LiHg2TlSe2O2 (space group C2) by HSE (remark: doubtful) → calculated VBM–CBM gap 0.27 eV
BaMg3S4 (space group P63/mmc), on the lattice of BaMg3Se4 by HSE → calculated VBM–CBM gap 2.85 eV
AgCdGeNaO4 (space group I-4, No. 82), on the lattice of NaAgCdPbO4 by GW (G0W0 from r2SCAN) → calculated VBM–CBM gap 2.00 eV
SiGe5O12 (space group P1) by r²SCAN → calculated VBM–CBM gap 4.44 eV
BeSTe2Zn2 (space group P6_3mc, No. 186), -1.5% biaxial strain in the (11-20) plane by HSE → calculated VBM–CBM gap 1.44 eV
Al2AsSb (space group R3m) by r²SCAN → calculated VBM–CBM gap 0.89 eV
Bi3In4Sb (space group P-43m, No. 215) by TASK → calculated VBM–CBM gap 0.00 eV
TiGeO4 (space group I-4m2), -2% biaxial strain in the (001) plane by M06 → calculated VBM–CBM gap 4.63 eV